DFT results

Compound	Space group	System	Method	Result
Sc-Cu-Zn compound Sc₂Cu₂Zn	No. 127	In dopant on a Zn site (InZn), substituted fraction x = 1/6	PET-OMat-S (machine-learned potential)	substitution energy -0.50 eV
Mg-Ti-Sn compound MgTi₂Sn	No. 123	neutral Mg-site vacancy (VMg), 32-site supercell	mTASK	density of electronic states g(E) within roughly 0.4 eV on either side of the Fermi level 0.732 states/eV per atom
WPt5	R32	-	PET-MAD-S 1.6 (machine-learned potential)	ΔE_f -0.17 eV atom⁻¹
lanthanum gallium germanide La₃Ga₂Ge₄	No. 12	(010) face, thickness t = 8.5 Å	PBEsol	density of electronic states g(E) within roughly 0.2 eV on either side of the Fermi level 0.442 states/eV per atom